Computed values

Compound; Space group; Method; Bulk modulus K [GPa]
FeCo5Ga2; P4/mmm, #123; DFT (r2SCAN); 189
Ba3RhZn2; Pnma; DFT (r2SCAN); 16
Li3CaGa2; Cmcm, #63; DFT (r2SCAN); 30
La2Ag5Al5; Pmmm; DFT (r2SCAN); 91
luzonite-type In0.25Ga0.75N; -; DFT (r2SCAN); 179
Ho3Mg8; R-3m; r²SCAN+rVV10; 44
ReNi7; Fm-3m, #225; DFT (r2SCAN); 240
Li2IrGa; F-43m, #216; DFT (r2SCAN); 105
Hf2Pd; I4/mcm; DFT (r2SCAN); 145
K2NaGaAs2; Ibam, #72; DFT (r2SCAN); 24
LiTa3O8; C2/c; DFT (r2SCAN); 120
CsCuO; Cmcm, #63; r²SCAN+U; 23
CsCu5Se3; Pmma, #51; DFT (r2SCAN); 34
Sn4SiS6; Cc; r²SCAN+rVV10; 21
SrTe3O8; P42/m, #84; DFT (r2SCAN); 97
Bi4MgTe7; P-3m1, #164; r²SCAN+rVV10; 31